DFT results

Q: What does DFT (r2SCAN) give for an H atom (neighbours Ga at 1.53 Å (which has 3 O); nearest O at 2.56 and 2.62 Å) at interstitial H (charge -1; as H on metal; nearest metals Ga at 1.5 Å, Ga at 2.8 Å, Zn at 3.0 Å, Ga at 3.1 Å and Zn at 3.7 Å) in amorphous InGaZnO4 of low density (5.24 g/cm³) (remark: such values missed their lab check, which had only other elements; a learned potential made the glass; usually not the lowest form at this charge)?
A: The C_Q(²H) is 0.078 MHz and the η$_Q$ is 0.02.

Task: estimate the ωB97M-V//r2SCAN+rVV10 result for HCl on α-cristobalite SiO$_2$(101) with 4.9 single silanols per nm² (intact molecule, surface coverage 0.61 nm^-2) (remark: the same calculation in r2SCAN+rVV10 missed its lab check).
Answer: binding energy to the surface (negative if bound) -0.33 eV